First-principles data

Q: What does r²SCAN give for MnGa4 (space group Im-3m)?
A: The bulk modulus B is 89 GPa.